{"formula": "rearranged form of amorphous InGaZnO4 with OH", "case": "recoil ejection of Ga(OH) from the surface, kick along the outward normal to the group Ga(OH) as a whole, which has 3 Ga-O bonds to the surface and whose Ga lies 2.48 Å below the highest atom, 1.16 nm² cell at 0 K, one trajectory after a recoil of 16.61 eV", "xc": "r2SCAN molecular dynamics", "remark": "may be off, as the trajectory didn't conserve energy well; a learned potential made the glass", "force pulling the Ga(OH) fragment back toward the surface at 8.73 fs [eV/Å]": 4.11, "force pulling the Ga(OH) fragment back toward the surface at 17.73 fs [eV/Å]": 5.12, "force pulling the Ga(OH) fragment back toward the surface at 28.23 fs [eV/Å]": 5.21, "force pulling the Ga(OH) fragment back toward the surface at 38.73 fs [eV/Å]": 4.69, "force pulling the Ga(OH) fragment back toward the surface at 52.23 fs [eV/Å]": 2.87, "force pulling the Ga(OH) fragment back toward the surface at 65.73 fs [eV/Å]": 1.52}